Simulation summary

a-InGaZnO (In:Ga:Zn = 10:1:1), O atom (bonded to 4 In; 3.08 Å from the defect) at interstitial H (charge -1; as a hydroxyl; nearest metals In at 2.4 Å, In at 2.5 Å, In at 2.7 Å, In at 2.9 Å and Ga at 3.2 Å) by DFT-r2SCAN (remark: not checked against measurements; a learned potential made the glass; it may ionize in a larger cell; metals trap two of the electrons, and in HSE06 such forms are almost never as stable as charge +1; includes a lasting rearrangement of the glass; without the cell's charged background, about 0.2 eV higher per unit of positive charge; with the core hole its sign may differ) -> initial-state ΔBE(O 1s) vs. the O mean in the defect-free film 0.33 eV, initial-state O 1s core-level binding energy shift relative to the same atom in the defect-free structure 0.08 eV
amorphous indium zinc oxide with an atomic In:Zn ratio of 1:2, Zn atom (neighbours O at 1.84, 1.92 and 1.93 Å; nearest metal Zn at 2.79 Å; 2.15 Å from the defect) at an O vacancy (charge +2; the missing O was bonded to 2 In and 2 Zn; nearest metals Zn at 2.2 Å, In at 2.5 Å, Zn at 2.6 Å, In at 2.6 Å and Zn at 3.3 Å) by DFT-r2SCAN (remark: such values missed their lab check; a learned potential made the glass) -> zinc-67 quadrupolar coupling C_Q 50.1 MHz, EFG asymmetry parameter η 0.48
near-interface H interstitial in the m-ZrO2(001)/a-SiO2 stack, amorphous SiO2 layer, 0.1 Å away from interface 1, bonded to 1 oxygen when the charge is +1, and to 1 silicon and 1 zirconium when it is -1 by TASK (remark: one site in one model; the H stays a proton, with its electrons on the stack's own atoms; a charge may be bound only by the small cell; the same calculation in HSE06 missed its lab check) -> defect effective U parameter centered on charge state 0 -1.88 eV
bare wurtzite ZnO(10-10), ordered monolayer of the phosphonic acid C11H25O3P (R-PO(OH)2 → RPO3H* + H*, R = undecyl, H* on a surface anion), 2.39 molecules per nm², 2 per cell by r2SCAN+rVV10 on rev-vdW-DF2 geometries (remark: not checked against measurements; protons moved, so the layer isn't quite the equation's product) -> reaction energy per molecule relative to the uncoated surface and gas-phase molecules (negative = favorable) -4.27 eV
clean Co(0001), Cl atom (in Cl2Mo; bonded to Mo, and to Co of the surface; one of 2 alike) of the adsorbed product of the step MoCl3* → MoCl2* + Cl* (earlier: MoCl5 dissociates at its bond to Cl, then the fragment gives Cl to the face), coverage 1.19 × 10¹⁴ cm⁻² by r2SCAN+rVV10 (remark: the product may have lower forms) -> bond length d(Cl-Mo) 2.30 Å, adsorbate–surface Cl–Co bond length 2.63 Å, Δz above the uppermost heavy atom of the adsorbate-free surface 2.7 Å
orthorhombic TiSi2 (Cmcm), freestanding [001]-oriented nanowire, 0.45 nm in diameter,, 4 atoms/cell, cell formula TiSi3, 300 K, I ∥ wire axis by DFT-r2SCAN (remark: not checked against measurements; partly reconstructed from the ideal cut; magnetic here, unlike the bulk, perhaps spuriously) -> conductance in the ballistic limit 1.96 G₀, Sharvin conductance per unit cross section G_Sh/A 0.954 ×10¹⁵ S/m², ballistic conductance per unit area relative to bulk 2.55, conductivity relative to bulk at the same constant relaxation time 2.54, majority-spin fraction of the ballistic conductance 100 %
AlN, nitrogen–boron complex (N_{i}–B_{Al}), charge +1, Cs symmetry, atom: the defect's N, with 1 N, 1 B and 1 Al as neighbours by DFT-r2SCAN (remark: the ground state's spin is unsure) -> largest wavenumber from the one-atom partial Hessian (rest of the lattice frozen) 1088 cm⁻¹, Einstein wavenumber along the intermediate principal axis (all other atoms fixed) 524 cm⁻¹, single-atom vibrational frequency in the softest direction with all other atoms frozen 362 cm⁻¹
β-Si3N4(0001) with 6.0 NH2 and 6.0 NH per nm², band of the symmetric N-H stretch of weakly hydrogen-bonded NH2 bonded to Si (one mode per cell) at the reacting site after the step N-H* + Ru(EtCp)(dmpd) → N-Ru(EtCp)* + Hdmpd (dmpd = 2,4-dimethylpentadienyl), 1.5 nm² cell by DFT-PBEsol (remark: not checked against measurements; the product may have lower forms) -> out-of-plane IR intensity per cell 16 km/mol
missing O atom with added F near the SiO2/Si(001) interface (model 2), depth in Si = 0.8 Å, relative to interface 1 by DFT-HSE06 (remark: one site in one model; this method missed its lab check) -> energy of the +1/-1 charge transition level above the valence-band maximum of silicon 0.74 eV
the reaction MoCl4* → MoCl3* + Cl* on Mo(321) precovered with 7.2 CO per nm², 1.11 nm² cell by RPBE//rev-vdW-DF2 (remark: the layer rearranges into a higher form than its reference, and a lower one may exist; only an estimate, as no saddle converged; further bonds break past the saddle) -> E_a from the adsorbed reactant 0.15 eV, TS energy vs. gas-phase reactant -1.02 eV, TS energy shift, covered minus clean surface, gas-referenced 2.71 eV
amorphous In-Ga-Zn oxide (In:Ga:Zn = 1:4:1), O atom (bonded to 3 Ga and 1 Zn at 1.89 to 2.19 Å), defect-free, quenched sample 3 by DFT-r2SCAN (remark: such values missed their lab check; a learned potential made the glass) -> NQCC C_Q for ¹⁷O 2.64 MHz, EFG asymmetry parameter η 0.86
adsorbate-free rutile-type SnO2(110), ordered monolayer of the carboxylic acid C12H25NO2 (R-COOH → RCOO* + H*, R = 11-aminoundecyl, H* on a surface anion), Γ = 4.66 molecules nm⁻², 2/cell by rev-vdW-DF2 (remark: this kind of calculation missed its lab check; sensitive to the slab's thickness; not every molecule is bonded to the surface; protons moved, so the layer isn't quite the equation's product) -> z_max(molecules) − z_max(uncoated surface), excluding H atoms 13.8 Å
gaseous TeMe(OtBu), name: (tert-butoxo)(methyl)tellurium by binary-encounter-Bethe (BEB) theory on Hartree-Fock orbitals with an ωB97M-V threshold (remark: not checked against measurements) -> E(σ_max) for electron-impact ionization 72 eV
near-interface H interstitial in GeO2/Ge(111), distance to interface 1 = 2.2 Å, in a-GeO2, CN(O) = 1 at q = +1, CN(O) = 1 at q = -1 by DFT-HSE06 (remark: one site in one model; the H stays a proton, with its electrons on the stack's own atoms; this method missed its lab check; includes rebonding) -> mass-weighted displacement ΔQ between charge states +1 and -1 19.2 amu^½ Å
hexagonal Zr (P6_3/mmc), Fe impurity by DFT-r2SCAN (remark: this method missed its lab check) -> equilibrium E_a for interstitial diffusion, from the ground-state site 0.84 eV
wurtzite ZnO(0001) film sandwiched between Ti-terminated TiN(111) electrodes under short-circuit conditions, 8 cation planes across the film, misfit taken up by straining the rock-salt TiN, single-domain configuration by RPBE on r2SCAN+rVV10 geometries (remark: the same calculation in HSE06 missed its lab check; an interface reacted; sensitive to the k-mesh; carriers spilled into the film in r2SCAN+rVV10, so barriers and fields reflect a pinned band edge, not the interface) -> E_C − E_F at the interface that the polarisation points away from -1.20 eV, electron barrier Φ_e at the interface with positive bound polarization charge -0.77 eV, Φ_p (P pointing away from the interface) 2.11 eV, hole barrier Φ_h at the interface with positive bound polarization charge 1.68 eV